{"compound": "homogeneous gas reaction in which HfHI3 and AlH3 swap ligands to yield HfH2I2 and AlH2I", "method": "collision-limit rate theory on r2SCAN-D4//ωB97X-D3(BJ)", "remark": "not checked against measurements; no saddle was found, and the real rate may be far lower; the pair may be trapped as a complex", "upper bound on log10(k∞/cm³ molecule⁻¹ s⁻¹) at 100 °C": -14.9, "upper bound on log10(k∞/cm³ molecule⁻¹ s⁻¹) at 200 °C": -13.4, "upper bound on log10(k∞/cm³ molecule⁻¹ s⁻¹) at 300 °C": -12.3, "upper bound on log10(k∞/cm³ molecule⁻¹ s⁻¹) at 400 °C": -11.6}
{"compound": "amorphous In-Zn oxide (In:Zn = 5:1)", "system": "O atom (bonded to 3 In and 1 Zn; 3.01 Å from the defect) at an O vacancy holding one H (charge -1; as H on metal; the missing O was bonded to 4 In; nearest metals In at 1.7 Å, In at 2.4 Å, In at 2.4 Å, In at 2.8 Å and Zn at 3.4 Å)", "method": "HSE06 on r2SCAN geometries", "remark": "such values missed their lab check; a learned potential made the glass; metals trap two of the electrons, and in HSE06 such forms are almost never as stable as charge +1", "C_Q(¹⁷O) [MHz]": 2.68}
{"compound": "initially bare Ir(100), after adsorbing 0.9 N per nm²", "system": "removal of one surface atom as Ir(g), 1.18 nm² cell", "method": "RPBE//r2SCAN+rVV10", "remark": "not checked against measurements; an upper bound", "removal energy at the easiest site found, with any ligands taken from the surface [eV]": 6.66}
{"compound": "α-SnO", "system": "defect pair of Y at the Sn position and a vacancy on the Sn sublattice, charge -1, atom: Sn with 3 O at 2.11 to 2.18 Å, 2.2 Å from the defect", "method": "r²SCAN", "ground-state Bader charge of Sn [e]": 1.24, "Δq_Bader(Sn) relative to the pristine bulk [e]": -0.08}
{"compound": "gaseous HfCl2(NEtMe)", "system": "name: dichloro(ethylmethylamido)hafnium", "method": "G0W0@ωB97X-D3(BJ)//ωB97X-D3(BJ)", "remark": "not checked against measurements", "IE of occupied level 13, numbered from the top with degenerate levels merged [eV]": 15.8, "IE of occupied level 14, numbered from the top with degenerate levels merged [eV]": 16.1, "IE of occupied level 15, numbered from the top with degenerate levels merged [eV]": 16.4, "IE of occupied level 16, numbered from the top with degenerate levels merged [eV]": 19.9, "IE of occupied level 17, numbered from the top with degenerate levels merged [eV]": 21.9, "IE of occupied level 18, numbered from the top with degenerate levels merged [eV]": 24.2}
{"compound": "shorted thin-film capacitor of wurtzite-structured Al0.67Sc0.33N(0001) with Si-terminated CoSi2(111) as top and bottom electrodes", "system": "8 cation planes thick, ordered alloy with zigzag chains of the rarer cation, fluorite-type CoSi2 strained to fit the film, abrupt single-domain model, polarized from bottom to top, with one N vacancy in the outermost layer at the top interface, one per 83 Å², neutral cell, planes counted from the interface that the polarization points away from", "method": "r2SCAN+rVV10", "remark": "not checked against measurements; an electrode reconstructed", "LDOS at EF (cation plane 1) [per eV per cation]": 0.013, "LDOS at EF (cation plane 2) [per eV per cation]": 0.0012, "LDOS at EF (cation plane 3) [per eV per cation]": 0.00016, "LDOS at EF (cation plane 4) [per eV per cation]": 6.1e-05, "LDOS at EF (cation plane 5) [per eV per cation]": 0.00030, "LDOS at EF (cation plane 6) [per eV per cation]": 0.0012}
{"compound": "2H-MoS2", "space_group": "P63/mmc", "system": "C on S's site next to Se on S's site, 2H polytype, at the measured lattice, charge 0, C3v symmetry, local vibrational mode: the 2nd highest of 3", "method": "r²SCAN", "proportion of the vibrational mode's kinetic energy localised on the carbon of the defect": 0.83, "fraction of the mode's kinetic energy on a Mo atom 2.02 Å from the defect's C atom": 0.05, "higher of the kinetic energy distribution (KED) fractions for the 2 molybdenum atoms 2.01 Å from the defect's carbon": 0.05, "squared amplitude of the normalised mass-weighted eigenvector on a Mo atom 2.01 Å from the defect C, smaller of 2 such values": 0.05, "inclination to the c axis of the motion of the carbon atom in the defect [deg]": 1}
{"compound": "gas-phase reaction MoCp2 + Si(OH)(NH2)3 → MoH(OSi(NH2)3)Cp2", "system": "second reactant: a molecular model of a silanol on nitride; surface modeled: silicon nitride", "method": "ωB97M-V//ωB97X-D3(BJ)", "remark": "not checked against measurements", "ΔH‡ (298 K, triplet path, vs. separated reactants) [kJ mol⁻¹]": 117.3}
{"compound": "TiN/o-Hf0.5Zr0.5O2/TiN stack in short circuit ((001)-oriented Pca2_1 film, Ti-terminated (111) electrodes)", "system": "8 cation planes thick, ordered alloy, rock-salt TiN strained to fit the film, abrupt single-domain model, polarization counted from cubic fluorite, with Y in place of all the outermost cations and 1/2 O removed for each outermost cation at its top interface, polarized away from the top interface, at the interface that the polarization points away from", "method": "r2SCAN+rVV10", "remark": "not checked against measurements; the film became distorted at an interface; the film reconstructed here", "distance along the interface normal from the film's last cations to the 1st electrode layer [angstrom]": 2.96, "Δz_buckling (first electrode layer) [angstrom]": 0.10, "Bader charge summed over the near half of the electrode, per interface area [e/nm²]": 2.51, "mean O Bader charge (outermost O sites of the film) [e]": -1.46, "signed distance from the film's outermost cation plane to its outermost oxygen atom (outward positive) [angstrom]": 1.69}
{"compound": "amorphous In-Ga-Zn-O (In:Ga:Zn = 1:1:2)", "system": "Zn atom (neighbours O at 1.89, 1.95 and 1.95 Å; H at 1.61 Å; nearest metal In at 2.88 Å; 1.61 Å from the defect) at an O vacancy holding one H (charge -1; as H on metal; the missing O was bonded to 1 In, 1 Ga and 2 Zn; nearest metals In at 1.6 Å, Ga at 1.6 Å, Zn at 2.5 Å, Ga at 2.9 Å and Zn at 2.9 Å)", "method": "HSE06 ΔSCF on r2SCAN geometries", "remark": "not checked against measurements; a learned potential made the glass; metals trap two of the electrons, and in HSE06 such forms are almost never as stable as charge +1; without the cell's charged background, about 0.2 eV higher per unit of positive charge", "XPS chemical shift ΔEb of the Zn 2p level relative to its mean in the defect-free film [eV]": -0.56}
{"compound": "In/Au(111) (single adatom)", "method": "PBEsol", "remark": "the same calculation in r2SCAN+rVV10 missed its lab check on barriers", "ΔE_hop, easy direction [eV]": 0.068, "activation energy for adatom exchange with a surface atom [eV]": 0.797}
{"compound": "the reaction Rh(EtCp)* → Rh(cyclo[C(CHCH3)CHCHCHCH])* + H* on Rh(100)", "method": "optB88-vdW//rev-vdW-DF2", "remark": "this method puts whole depositions too far uphill; an adsorbate's ring lies on the surface, and has nearly left its metal", "ΔrE for separately adsorbed species [eV]": -0.47}
{"compound": "Si(110) covered with hydrogen except at the reacting site", "system": "band of the Si-H stretch of SiH2 bonded to Cl and Ge (the lower in wavenumber of 2 such; one mode per cell) at the reacting site after the step SiH2Cl2(g) → SiH2Cl* + Cl* (at two bonded surface atoms (bare Si and bare Ge)), 1.3 nm² cell", "method": "rev-vdW-DF2", "remark": "the product may have lower forms", "harm. freq. [1/cm]": 2130}
{"compound": "amorphous InGaO_x (In/Ga = 1/2)", "system": "Ga atom (bonded to 4 O; to 5 O without the defect; 2.49 Å from the defect) at an O vacancy holding one H (charge +1; as H on metal; the missing O was bonded to 2 In and 2 Ga; nearest metals Ga at 1.9 Å, In at 2.1 Å, In at 2.3 Å, Ga at 2.5 Å and Ga at 3.7 Å)", "method": "LAK on r2SCAN geometries", "remark": "such values missed their lab check; a learned potential made the glass; the structure isn't a minimum in HSE06", "quadrupole interaction constant C_Q of the ⁷¹Ga nucleus [MHz]": 24.4}
{"compound": "a free-standing (001) film of 2 cation layers cut from polar orthorhombic (Pca21) HfO2", "system": "polar axis c, with 2 H2O taken up on each face per 26 Å² cell", "method": "r2SCAN+rVV10", "remark": "not checked against measurements", "energy of the uncleaved crystal above the bulk monoclinic phase (space group P21/c) [meV per cation]": 44.8}
{"compound": "Σ13 (320)[001] symmetric tilt grain boundary in fcc Cu", "system": "pulled along its normal at 0 K with the lateral lattice held, 50-site bicrystal 3.6 Å across at its narrowest with boundaries 13 Å apart, 450 eV cutoff, strain counted from the clean bicrystal's length, tension positive", "method": "r²SCAN", "remark": "not fully relaxed", "stress along the loading direction at 18% strain [GPa]": 10.7}
{"compound": "monoclinic Ga2O3", "system": "defect pair of Ge at the Ga position and Mg at the Ga position, in its lowest form at each charge", "method": "HSEsol", "remark": "not checked against measurements", "lowest eigenvalue of the elastic dipole tensor in charge state 0 (positive for lattice expansion) [eV]": 0.9, "intermediate eigenvalue of the elastic dipole tensor in charge state 0 (positive for lattice expansion) [eV]": 1.9, "highest principal component of the elastic dipole tensor, P_max (charge state 0, positive for expansion of the host) [eV]": 3.0}
{"compound": "TiSi2 by thermal atomic layer deposition, TiBr4, SiCl4, H2 (ABC sequence), on Si-terminated C49-TiSi2(021) (axes a < c < b)", "system": "doses: 10 Pa for 2 s then 100 Pa for 10 s then 100 Pa for 10 s, with 5 s purges", "method": "a mean-field microkinetic model on optB88-vdW//rev-vdW-DF2 (worse than guessing on published processes)", "remark": "this model missed its lab check; no growth of TiSi2; that may be false, as this functional puts deposition too far uphill", "net Si growth per cycle at 400 °C [atoms/nm²]": -0.28, "net Ti growth per cycle at 400 °C [atoms/nm²]": -0.14}
{"compound": "complex of added sulfur and a trivalent silicon center (back-bonded to three C) near the interface in SiO2-covered polar-face 4H-SiC", "system": "0.8 Å into the 4H-SiC from interface 1, the Si face, (0001), of 4H-SiC against SiO2", "method": "HSE06", "remark": "one site in one model; the passivant also bonds to other atoms; its rebonding leaves an atom further out short of a bond", "net spin polarization N↑ − N↓ in charge state 0 [μB]": 1, "minimum bond length at the S atom (S–Si bond), charge state 0 [angstrom]": 2.238, "partial charge of the sulfur atom from intrinsic atomic orbitals, charge state 0 [e]": -0.27, "largest Hirshfeld atomic magnetic moment, on C, in charge state 0 [μB]": 0.62}
{"compound": "amorphous InGaO_x (In/Ga = 1/5)", "system": "O atom (bonded to 3 Ga; 3.42 Å from the defect) at interstitial H (charge -1; as a hydroxyl; nearest metals In at 2.5 Å, Ga at 2.6 Å, Ga at 2.6 Å, In at 3.0 Å and Ga at 3.2 Å)", "method": "r²SCAN", "remark": "not checked against measurements; a learned potential made the glass; metals trap two of the electrons, and in HSE06 such forms are almost never as stable as charge +1; without the cell's charged background, about 0.2 eV higher per unit of positive charge; with the core hole its sign may differ", "O 1s BE shift (initial state only) vs. mean O BE of the defect-free film [eV]": 0.49, "change in the atom's initial-state O 1s binding energy on introducing the defect [eV]": 0.17}
{"compound": "reaction Ru(CH2CHCHCH2)(PhEt)* + O* → Ru(PhEt)* + CH2CHCHCH2O* on Ru(10-11)", "system": "PhEt: ethylbenzene", "method": "rev-vdW-DF2", "remark": "this method puts whole depositions too far uphill; an adsorbate's ring lies on the surface, and has nearly left its metal", "ΔrE for separately adsorbed species [eV]": 0.72}
{"compound": "homogeneous gas reaction in which AlH2(CH3) and SiH4 swap ligands to yield AlH3 and SiH3CH3", "method": "r2SCAN-D4//ωB97X-D3(BJ)", "remark": "not checked against measurements", "molar reaction enthalpy ΔrH at T = 298 K [kJ mol⁻¹]": 5.5}
{"compound": "theta-Al2O3", "space_group": "C2/m, monoclinic", "system": "migration of the Fe interstitial, path: the lowest for long-range travel along one line, charge +1", "method": "r²SCAN", "remark": "the supercell may bias an open shell's anisotropy; not checked against measurements", "biaxial strain sensitivity of the activation energy for migration, (001) plane, tension positive [meV/%]": 8, "change in migration barrier per unit tensile strain, uniaxial stress along [100] [meV/%]": -6}
{"compound": "gaseous WH2Cl4", "system": "name: tetrachlorodihydridotungsten", "method": "binary-encounter-Bethe (BEB) theory on G0W0 levels//ωB97X-D3(BJ)", "remark": "not checked against measurements", "Maxwell-averaged electron ionisation rate coefficient ⟨σv⟩ at Te = 2 eV [m³/s]": 3.6e-16, "Maxwell-averaged electron ionisation rate coefficient ⟨σv⟩ at Te = 3 eV [m³/s]": 3.6e-15, "Maxwell-averaged electron ionisation rate coefficient ⟨σv⟩ at Te = 5 eV [m³/s]": 2.6e-14, "Maxwell-averaged electron ionisation rate coefficient ⟨σv⟩ at Te = 10 eV [m³/s]": 1.4e-13}